First-principles data

Compound  Symmetry  Case  Method  Remark  Hole mass (harmonic mean over directions) [m_e]
Ta2NbSbO10  Pm  +4.5% biaxial strain parallel to (010)  DFT-PBEsol  doubtful  5.984